ZrSi₂ (zirconium disilicide) (Cmcm, orthorhombic), Pt_Si, 4c Si position, closest atom Si at 2.60 Å
functional: RPBE
remark: not checked against measurements
ΔEf relative to the most stable Pt site (Zr-rich limit set by E_f = 0 for a native defect): 0.00 eV
ΔEf relative to the most stable Pt site (Si-rich limit set by E_f = 0 for a native defect): 0.63 eV
defect formation energy relative to the lowest-energy Pt site, with chemical potentials halfway between their extremes: 0.00 eV

Ti_ad on free-standing ML h-BN
functional: r2SCAN+rVV10+SOC
remark: the conduction band edge is a weakly bound state; such values missed their lab check
Ec − ε(2+/+): 6.84 eV
Ec − ε(+/0): 3.37 eV

CH₃NC(CH₃)NCH(a) → CH₃NC(CH₃)NC(a) + H(a) on CoSi(100)-Co/Si
functional: r2SCAN+rVV10//rev-vdW-DF2
remark: not checked against measurements; the slab's lower magnetic state isn't used
ΔE_rxn (species adsorbed separately): 0.59 eV

the gas-phase reaction SnMe3(CF3) → SnMe2(CF3) + Me
functional: a collision-limit estimate on ωB97M-V//PBE0-D3(BJ)
remark: not checked against measurements
log10(k∞,max/s⁻¹) at 200 °C: -13.9
log10(k∞,max/s⁻¹) at 300 °C: -8.2
log10(k∞,max/s⁻¹) at 400 °C: -4.2